According to harmonic transition-state theory on rev-vdW-DF2, the reaction Ru(C6H6)(tmm)* → Ru(CH2C(CH)CH2)(C6H6)* + H* on Ru(0001) precovered with 7.5 NH per nm² (1.59 nm² cell, tmm: trimethylenemethane) (remark: this method missed its lab check on clean surfaces' barriers; the layer has a lower arrangement that the search missed; any barrier to entering the layer is left out; may be too fast, as any rise to the separated fragments isn't counted) has a log10 of the reaction probability per collision from the gas (300 °C, if the layer doesn't block it) of -1.8.
At the harmonic transition-state theory on rev-vdW-DF2 level, the splitting of surface-bound SiHCl₃ into adsorbed SiCl₃ and one hydrogen adatom on the silicon-terminated (10-12) face of NbSi₂ precovered with 16.3 fluorine atoms per square nanometer (supercell area of 1.53 nm²) (remark: this method missed its lab check on clean surfaces' barriers; the layer has a lower arrangement that the search missed; the barrier may be too high, as the path starts above the reactants' lowest state; the surface itself rearranges; the layer rearranges into a higher form than its reference, and a lower one may exist; may include a further rebuilding of the surface; may be too fast, as any rise to the separated fragments isn't counted) shows a log10 of the reaction probability per collision from the gas (300 °C, if the layer doesn't block it) of -31.6.
According to harmonic transition-state theory on optB88-vdW//rev-vdW-DF2, the reaction Rh(MeCp)(chd)* → Rh(cyclo[C(CH2)CHCHCHCH])(chd)* + H* on Rh(211) precovered with 1.7 (MeCp) per nm² (1.78 nm² cell, chd: 1,3-cyclohexadiene) (remark: the same calculation in rev-vdW-DF2 missed its lab check on clean surfaces' barriers; the layer has a lower arrangement that the search missed; may be too fast, as any rise to the separated fragments isn't counted) has a log10 of the reaction probability per collision from the gas (300 °C, if the layer doesn't block it) of 0.0.
According to harmonic transition-state theory on optB88-vdW//rev-vdW-DF2, Ir(CH₂CHCH₂)(CO)₃* dissociation to Ir(CH₂CHCH)(CO)₃* + H* on CO/Ir(111) with 5.6 CO species/nm² (supercell area of 1.61 nm²) (remark: the same calculation in rev-vdW-DF2 missed its lab check on clean surfaces' barriers; the barrier may be far too high, as the path may not begin at the reactant's lowest pose; may be too fast, as any rise to the separated fragments isn't counted) has a log10 of the reaction probability per collision from the gas (300 °C, if the layer doesn't block it) of 0.0.